DFT results

compound & system & method & remark & (+1/-1) charge transition level above the Si VBM [eV] \\
\hline
N on Si's site near the interface of SiO2 on Si(001) (model 2) & 0.8 Å into the amorphous SiO2 from interface 1 & hybrid DFT (HSE06) & one site in one model; includes a wider rearrangement of the stack; its rebonding leaves an atom further out short of a bond; its depth differs with its charge; this method missed its lab check & 0.92 \\